First-principles data

crystal; symmetry; system; method; remark; result
Sn4Ge3Pb3; R3m; -; DFT-PBEsol; -; "density of states within about 0.4 eV of the Fermi level 0.177 states/eV per atom; highest zone-centre vibration of the computed cell 207.6 cm⁻¹"
InAuMg2Se4; Cm; -; WC; -; density of states within about 0.2 eV of the Fermi level 0.068 states/eV per atom
Cs5F4Cl; C2/m; -; AM05; -; volume 30 Å³/atom
Ga2ZnTe2Se2; C2; -; DFT-HSE06; -; formation energy -0.6 eV/atom
NaBiF4; I41/amd; -; HSE12s; -; "calculated smallest direct gap 6.443 eV; shear modulus (Hill average) 25.34 GPa; Young's modulus (Hill average) 67.32 GPa; elastic constant C11 112.4 GPa; elastic constant C12 31.59 GPa; elastic constant C13 40.34 GPa"
SnNi2Sb; P-6m2; -; MACE-MPA-0 (machine-learned potential); -; "shear modulus (Hill average) 50.88 GPa; Young's modulus (Hill average) 131.4 GPa; elastic constant C11 163.3 GPa; elastic constant C12 91.92 GPa; elastic constant C13 66.90 GPa; elastic constant C33 169.3 GPa"
SnSc4Se7; P-3m1; -; r2SCAN+rVV10; without LO-TO splitting; highest zone-center phonon 289 cm-1
CsRbK2Au2P2; Pm; -; DFT-r2SCAN; -; formation energy -0.6 eV/atom
Sn3Ge3Se4Te2; Cm; -; DFT-PBEsol; -; "lattice constant a 18.17 Å; lattice constant b 4.140 Å; lattice constant c 8.394 Å; density 6.159 g/cm³; mean distance to the nearest neighbour 2.768 Å; β of the conventional cell 102.0 °"
Cr2Sr2OSe2F2; I4/mmm; external pressure of 12 GPa; PBEsol+U; -; "density of states within about 0.2 eV of the Fermi level 0.151 states/eV per atom; spin polarisation near the Fermi level 100 %; largest spin moment on one atom 3.794 μB"
In4AlAs2Bi3; Imm2; -; DFT-PBEsol; -; volume 33 Å³/atom
Zn2BaSiGe; Imm2; -; vdW-DF-C09; -; density of states within about 0.2 eV of the Fermi level 0.262 states/eV per atom
In4AsBi3; R3m; using the Ga4AsBi3 cell parameters; DFT-HSE06; -; calculated band gap 0.0 eV
Cd2Zn2S3Se; Amm2; -; DFT (LDA); -; electron effective mass 0.10 m_e
In2Zn2CdO6; R3m; +1.5% (11-20) biaxial strain; DSH; -; calculated band gap 2.9 eV
InZnCsBr4Cl2; C2; -; DFT-PBEsol; -; "mean electronic relative permittivity 3.203; long-wavelength refractive index (mean over directions) 1.790"
TaNbN2; Amm2; -; PET-OMat-S (machine-learned potential); -; formation energy -1.1 eV/atom
GaInSSe; Cm; -2.25% (001) biaxial strain; r2SCAN+D3(BJ); -; "longest distance from Ga to its first shell of neighbours 2.593 Å; strain normal to the (001) plane 5.784 %"
Mg4STe3; Pmn2_1; -; TPSS; -; electron effective mass 0.20 m_e
SbTe2; C2/m; -; BEEF-vdW; -; volume 37 Å³/atom
Ti4TaV3C4; R3m; -; DFT-PBEsol; -; lowest optical phonon at the zone centre (negative if imaginary) 156.8 cm⁻¹
iron tetranitride; P-1; -3% (001) biaxial strain; DFT-HSE06; -; largest spin moment on one atom 0.002 μB
VGaBa2O6; Fm-3m; -; DFT-r2SCAN; -; "shear modulus (Hill average) 99.04 GPa; Young's modulus (Hill average) 249.2 GPa; elastic constant C11 258.6 GPa; elastic constant C12 128.5 GPa; elastic constant C44 131.3 GPa"
TiSc2O5; Cmc2_1; -; DFT-PBEsol; -; formation energy -3.3 eV/atom
ErCsS2; R-3m; +1.2% (0001) biaxial strain; PBEsol+SOC; -; "largest spin moment on one atom 2.600 μB; largest orbital moment on one atom, in size 3.998 μB"
BAl6P6As; R3m; -; revPBE0; -; bulk modulus 91 GPa
AcRhH6; R-3m; -3% biaxial strain in the (0001) plane, other dimensions held; TASK; -; calculated band gap 3.1 eV
AuPdSrSi2; F222; -; DFT-r2SCAN; -; volume 19 Å³/atom
Sn2La; P-3m1; using the SrSn2 cell parameters; DFT-PBEsol; -; lowest optical phonon at the zone centre (negative if imaginary) 89.11 cm⁻¹
Au2GaScO6; P2/m; -; DFT-r2SCAN; doubtful; electron effective mass 4.29 m_e
In2AuIr; Fm-3m; -; DFT-HSE06; doubtful: it includes the strain energy of another functional's geometry; formation energy -0.1 eV/atom
Zr3ON; R-3; -; DFT-HSE06; -; formation energy -1.9 eV/atom